We ran r2SCAN+U on SrAmHfTiO₆ [F-43m] and found that its reflectivity at 450 nm is 18 %, its reflectivity at 550 nm is 15 %, its reflectivity at 633 nm is 12 % and its reflectivity at 650 nm is 12 %.
When NiCuAu [C2/m] is calculated with r²SCAN, the volume per atom is 13.2 Å^3/atom.
When VPt₅P [P4/mmm] is calculated with r²SCAN, the real relative permittivity (n² − k²) at 633 nm is 11 and the imaginary part of the dielectric constant at a wavelength of 633 nm is 30.
We ran r²SCAN on LiInAs2O7 [C2] and found that its 5s-projected electron count per In site in the occupied bands is 0.5, its centroid of the occupied In 5s PDOS (E_VBM = 0) is -5.33 eV, its 5p-projected electron count per In site in the occupied bands is 0.7, its centroid of the occupied In 5p PDOS (E_VBM = 0) is -3.59 eV, its 4s-projected electron count per As site in the occupied bands is 0.5 and its centroid of the occupied As 4s PDOS (E_VBM = 0) is -8.34 eV.